First-principles data

## Hf4Fe in I4/m, no. 87, at a pressure of 6 GPa
SevenNet-0 (machine-learned potential) results
lowest optical phonon at the zone centre (negative if imaginary): 40.94 cm⁻¹